First-principles data

gas-phase dissociative ionization e⁻ + CoCp(PMe3) → CoCp⁺ + PMe3 + 2 e⁻; PBE0-D3(BJ)//ωB97X-D3(BJ) (remark: not checked against measurements); thermochemical threshold energy at 0 K: 8.66 eV
InGaZnO4 (R3m) containing 1.4×10²¹ cm⁻³ of Pb_Ga defects (11.1% of Ga sites), crystal with Ga and Zn in separate layers, periodic array of neutral dopants, at the undoped r2SCAN lattice, no spin-orbit coupling; TASK on r2SCAN geometries (remark: not checked against measurements); magnetic moment per dopant: 0.99 μB; magnetic moment on Pb: 0.31 μB; magnetic moment on Pb's neighbors: 0.57 μB
Ta(CH3)NCl2* + H* → TaNCl2* + CH4* on the N-terminated ε-TaN(10-11) surface; rev-vdW-DF2 (remark: this method missed its lab check); activation barrier from the separately adsorbed reactants: 1.63 eV
reaction Ti(CH3NCH2)(N(CH3)2)3* → Ti(N(CH3)2)3* + CH3NCH2* on Si/Ti-terminated C54-TiSi2(131) (axes a < b < c); r2SCAN+rVV10//rev-vdW-DF2 (remark: the same calculation in rev-vdW-DF2 missed its lab check); activation barrier from the adsorbed reactant: 0.30 eV